DFT results

Within r²SCAN+rVV10, Li₂BC (space group R3m, No. 160) is found to have a magnetic moment per atom of 0.0 μB per atom.

SrMgCd2 (space group Cmcm) was studied in PBE, where its magnetic moment per atom equals 0.0 μB per atom.

ScIrSn (space group Pnma, No. 62) was studied in r2SCAN, where its magnetic moment per atom equals 0.0 μB per atom.

Within r2SCAN, Li₁₅Cu₈Sn₆ (space group Fm-3m, No. 225) is found to have a magnetic moment per atom of 0.0 μB per atom.

KLi₂Zn₂Si₂ (space group R-3m, No. 166) was studied in r2SCAN, where its magnetic moment per atom equals 0.0 μB per atom.

Na2PdCl5 (space group P-1) was studied in r2SCAN, where its magnetic moment per atom equals 0.0 μB per atom.

Within r2SCAN, HgSc₂S₄ (space group Fd-3m, No. 227) is found to have a magnetic moment per atom of 0.0 μB per atom.

Y3AlC (space group Pm-3m) was studied in r²SCAN+rVV10, where its magnetic moment per atom equals 0.0 μB per atom.

Within rev-vdW-DF2, ordered Rb₀.₅Na₀.₅ZnP (space group Pmma, No. 51) is found to have a magnetic moment per atom of 0.0 μB per atom.

Within r2SCAN, CuBe₂BTe₄ (space group I-4, No. 82) is found to have a magnetic moment per atom of 0.0 μB per atom.

SrPtH3 (space group I4/mcm) was studied in r2SCAN, where its magnetic moment per atom equals 0.0 μB per atom.

Ni₂PdBe₂ (space group I4/mmm, No. 139) was studied in r2SCAN, where its magnetic moment per atom equals 0.0 μB per atom.

NiCu4Al2 (space group R-3m) was studied in PBEsol, where its magnetic moment per atom equals 0.0 μB per atom.

Within r²SCAN+rVV10, Zn₂P₃Cl (space group C2/c, No. 15) is found to have a magnetic moment per atom of 0.0 μB per atom.

MgP (space group Fm-3m, No. 225) was studied in PBEsol, where its magnetic moment per atom equals 0.0 μB per atom.

Within r2SCAN, Tc₃BeAlSi₄ (space group Imm2, No. 44) is found to have a magnetic moment per atom of 0.0 μB per atom.